Simulation summary

Crystal  Symmetry  Functional  Remark  Mixing energy relative to Mo4S3Se2Te3 and Re4S3Se2Te3 in the Cm structure [meV atom⁻¹]
Re2Mo2S3Se2Te3  Cm  SevenNet-l3i5 (machine-learned potential)  doubtful: it includes the strain energy of another functional's geometry  7.177